Calculated properties

crystal, case, method, remark, nuclear quadrupole coupling constant C_Q of ¹⁷O [MHz]
amorphous InGaZnO4 of low density (4.75 g/cm³), "O atom (bonded to 3 In and 1 Zn; 2.71 Å from the defect) at an O vacancy holding one H (charge +1; as H on metal; the missing O was bonded to 2 In and 1 Zn; nearest metals In at 1.7 Å, In at 2.4 Å, Ga at 3.1 Å, Zn at 3.3 Å and In at 3.6 Å)", LAK on r2SCAN geometries, such values missed their lab check; a learned potential made the glass, -1.99